Simulation summary

## trigonal barium strontium magnesium antimonide BaSrMg4Sb4 (P-3m1, trigonal), constrained to the BaSrMg4Bi4 lattice
DFT (PBE) results
effective mass of electrons: 0.34 m_0

## rhombohedral indium scandium oxide In3ScO6 (R32, rhombohedral)
DFT (PBE) results
effective mass of electrons: 0.27 m_0

## orthorhombic strontium lead zirconium oxide SrPbZr2O6 (Pmm2, orthorhombic)
DFT (PBEsol) results
remark: doubtful
effective mass of electrons: 1.27 m_0

## rhombohedral nickel zirconium titanium oxide Ni2ZrTiO6 (R3, rhombohedral)
DFT (PBE) results
effective mass of electrons: 2.54 m_0

## monoclinic Pb4SSeTe2 (C2/m, monoclinic)
rev-vdW-DF2 results
remark: doubtful
effective mass of electrons: 0.13 m_0

## NaMgBO3 (C2/c)
DFT-LDA results
effective mass of electrons: 0.46 m_0

## tetragonal scandium indium nitride Sc4InN5 (I4/m, tetragonal)
DFT (r2SCAN) results
effective mass of electrons: 0.52 m_0

## orthorhombic barium zirconium titanium oxide Ba3ZrTi2O9 (Cmmm, orthorhombic)
DFT (PBE) results
remark: doubtful: the result may have an error that comes from the set-up or the analysis
effective mass of electrons: 0.65 m_0